DFT-PBEsol run on Nb3TiC2Sn2 (P3m1, #156) finished: elastic constant C33 = 265.4 GPa, elastic constant C44 = 107.2 GPa, Poisson's ratio (Hill average) = 0.282, longitudinal speed of sound in a polycrystal = 5.851 km/s, transverse speed of sound in a polycrystal = 3.222 km/s, elastic Debye temperature = 430.9 K
DFT-PBEsol run on Nb5W2 (R-3m), on the lattice of V5W2 finished: elastic constant C33 = 651.3 GPa, elastic constant C44 = 150.7 GPa, Poisson's ratio (Hill average) = 0.368, longitudinal speed of sound in a polycrystal = 6.657 km/s, transverse speed of sound in a polycrystal = 3.043 km/s, elastic Debye temperature = 426.8 K